Computed values

r2SCAN + T-matrix and Boltzmann transport predicts that Cr on Zn's site in ZnInGaO4 [R3m] (ordered model, charge +2, 2 unpaired electrons, no free-carrier scattering, 1e20 defects/cm³, 300 K, relaxation-time approximation) (remark: this method missed its lab check on dopants that give free carriers; the defect's scattering is probably a little low; leaves out scattering by the defect's spin or reorientation; the real, disordered material conducts heat much less well) has a mean free path below which phonons carry 50% of the heat of 200 nm.